Calculated properties

Task: estimate the PET-OMat-S (machine-learned potential) result for Co6Al5Ga3 in Pm, No. 6 (Pm ordered phase, 58% dissimilar pairs).
Answer: total energy with respect to the Pm configuration with 75% unlike-atom pairs 2.014 meV atom⁻¹